Computed values

Al5 As2 P3 (11-20) [R3m], 4.0 Å thick
functional: LDA
remark: doubtful: it includes the strain energy of another functional's geometry
surface energy: 0.85 J/m2

Co-Cu compound CoCu3 [Pm-3m], (111) surface, 6.1 Å thick
functional: revPBE
remark: doubtful: it includes the strain energy of another functional's geometry
surface energy: 1.65 J/m2

Ta-Re compound TaRe [Cmmm], (100) surface, 9.4 Å thick
functional: r²SCAN+SOC
remark: doubtful: it includes the strain energy of another functional's geometry
surface energy: 3.77 J/m2

Se1 Sn2 Te1 (11-20) [R-3m], 8.8 Å thick
functional: LDA
remark: doubtful: it includes the strain energy of another functional's geometry
surface energy: 0.36 J/m2

Pb2SeTe [R-3m], (11-20) surface, 8.9 Å film
functional: CHGNet 0.3.0 (machine-learned potential)
surface energy: 0.15 J/m2

Al1 C1 In1 Te1 (11-20) [R3m], 5.8 Å thick
functional: PET-MAD-S 1.6 (machine-learned potential)
surface energy: 0.86 J/m2

Ge3 Mo1 Si3 W2 (010) [Cm], 9.3 Å thick
functional: PBE
surface energy: 1.89 J/m2

Ni-Fe compound Ni3Fe [I4/mmm], (100) surface, 3.5 Å thick
functional: PBE
surface energy: 2.25 J/m2

Fe2Co [Fmmm], (010) surface, 9.9 Å film
functional: MEAM (force field)
surface energy: 2.27 J/m2

NiAs-type NiTe [P63/mmc], (10-10) surface, 6.9 Å film
functional: PBEsol
surface energy: 0.54 J/m2

CoNi2Si6 (cobalt nickel silicide) [I4/mmm], (100) surface, 5.7 Å thick
functional: PBEsol
surface energy: 1.76 J/m2

NbPdSi (niobium palladium silicide) [Pnma], (001) surface, 15.0 Å thick
functional: PBE
surface energy: 2.20 J/m2

Al4P2AsSb [R3m], (11-20) surface, 8.0 Å film
functional: revPBE+D3(BJ)
remark: doubtful: it includes the strain energy of another functional's geometry
surface energy: 0.97 J/m2

C54-TiSi2 (001), 4.3 Å thick
functional: PBE
remark: doubtful: it includes the strain energy of another functional's geometry
surface energy: 1.82 J/m2

nickeline (NiAs), (10-10) surface, 9.4 Å thick
functional: r2SCAN
surface energy: 0.94 J/m2

WMoN2 (tungsten molybdenum nitride) [Imm2], (100) surface, 4.3 Å thick
functional: PBE
remark: doubtful: it includes the strain energy of another functional's geometry
surface energy: 2.02 J/m2

MoB2 (molybdenum boride) [P6_3/mmc], (10-10) surface, 10.1 Å thick
functional: PBEsol
surface energy: 3.08 J/m2

orthorhombic PtSi (010), 7.2 Å thick
functional: PBEsol
surface energy: 1.71 J/m2

In3GaP4 [R3m], (11-20) surface, 6.1 Å film
functional: PBEsol
surface energy: 0.73 J/m2

AgCu2Sn [Pmn21], (100) surface, 6.7 Å film
functional: PET-OMAD-S (machine-learned potential)
surface energy: 0.91 J/m2

rock-salt PbSe (001) [Fm-3m], 15.3 Å thick
functional: SevenNet-0 (machine-learned potential)
surface energy: 0.16 J/m2

Cu2Sb-type MnAlGe [P4/nmm], (100) surface, 5.8 Å film
functional: rVV10
remark: doubtful: it includes the strain energy of another functional's geometry
surface energy: 1.52 J/m2

D019 MoRh3 [P63/mmc], (0001) surface, 4.4 Å film
functional: PET-OMAD-S (machine-learned potential)
surface energy: 2.21 J/m2

NaCuO2 (sodium copper oxide) [C2/m], (010) surface, 5.5 Å thick
functional: PBE
surface energy: 2.11 J/m2

Mo-Ru compound MoRu3 [P6_3/mmc], (0001) surface, 10.7 Å thick
functional: LDA
surface energy: 2.92 J/m2

Hg2 Mg1 Se1 Te2 (100) [I-4m2], 4.6 Å thick
functional: PET-OMAD-S (machine-learned potential)
surface energy: 0.20 J/m2

C1 Si4 (100) [I-4m2], 5.3 Å thick
functional: PBEsol
remark: doubtful: the cells may differ in a second way, such as a distortion that only some of them made, so their differences needn't come from the stated change
surface energy: 1.43 J/m2

auricupride (AuCu3), (111) surface, 6.5 Å thick
functional: EAM (force field)
surface energy: 1.32 J/m2

hawleyite (CdS), (110) surface, 8.3 Å thick
functional: LDA
remark: doubtful: it includes the strain energy of another functional's geometry
surface energy: 0.52 J/m2

Cd2SnO4 (cadmium tin oxide) [Pbam], (010) surface, 14.9 Å thick
functional: SevenNet-l3i5 (machine-learned potential)
surface energy: 0.79 J/m2

tetragonal ZrAl3 (100), 10.0 Å thick
functional: PBE
surface energy: 1.69 J/m2

α-B [R-3m], (0001) surface, 12.5 Å film
functional: PET-OMAD-S (machine-learned potential)
surface energy: 3.47 J/m2